{"formula": "GaAl2BAs4", "sg": "No. 25", "xc": "r2SCAN", "computed band gap [eV]": 0.96}
{"formula": "CaPbHf2O6", "sg": "Imm2", "xc": "r2SCAN", "longest distance from Pb to its first shell of neighbours [Å]": 2.606}